| formula | space group | method | remark | ΔE_mix vs. P63/mmc Na2LiSb and P63/mmc Ag2LiSb [meV atom⁻¹] |
|---|---|---|---|---|
| NaAgLiSb | No. 186 | PET-OMat-S (machine-learned potential) | doubtful: the cell and its end members may not have kept one structure | -6.942 |